{"formula": "tantalum(IV) telluride", "case": "sheet", "xc": "WC", "remark": "doubtful", "work function [eV]": 4.47}
{"formula": "MnHfPTe2", "case": "sheet", "xc": "PBE", "work function [eV]": 4.83}
{"formula": "TaSbBr", "case": "sheet", "xc": "PBE", "remark": "doubtful", "work function [eV]": 3.20}
{"formula": "SnSeTe", "case": "sheet", "xc": "PBE", "remark": "doubtful", "work function [eV]": 5.34}
{"formula": "Re2S3Se", "case": "sheet, in the unit cell of W2S3Se", "xc": "r²SCAN", "remark": "doubtful: the cells may differ in a second way, such as a distortion that only some of them made, so their differences needn't come from the stated change", "work function [eV]": 4.75}
{"formula": "Cu2SeTe", "case": "sheet", "xc": "AM05", "remark": "doubtful", "work function [eV]": 5.40}
{"formula": "SnHfS2Se2", "case": "sheet", "xc": "PBEsol", "remark": "doubtful", "work function [eV]": 5.92}
{"formula": "WReSe4", "case": "sheet", "xc": "LDA", "work function [eV]": 4.97}
{"formula": "carbon", "case": "sheet, in-plane ε_xx = ε_yy = +4.8%", "xc": "TPSS", "work function [eV]": 4.53}
{"formula": "tantalum disulphide", "case": "sheet, in-plane ε_xx = ε_yy = -0.8%", "xc": "r²SCAN", "work function [eV]": 6.05}
{"formula": "VCrCl6", "case": "sheet, +0.75% biaxial strain in its plane", "xc": "PBE", "work function [eV]": 5.83}
{"formula": "CdO", "case": "sheet, -2.4% biaxial strain in its plane", "xc": "PBE", "work function [eV]": 3.94}